We ran r²SCAN on C replacing Si at the coincidence interface between Si-terminated NiSi2(111) and Si-terminated 3C-SiC(111) (one solute atom per 1.13 nm², matched at 9:13 surface cells, rotated by 13.9°, SiC strained by 2.9% and 2.9%) (remark: not checked against measurements; an idealized interface, with no sites tried inside the SiC; the conductor would break within itself first; includes a transfer of charge that parted faces wouldn't have) and found that its free-surface segregation energy from its most stable form, off the lattice sites beside an empty Si site, in bulk NiSi2 (negative if bound) (solute on the SiC fracture surface) is -1.92 eV.